{"compound": "Ni12B6Sb", "space_group": "R-3m", "method": "DFT-PBE", "net magnetization [μB/atom]": 0.00}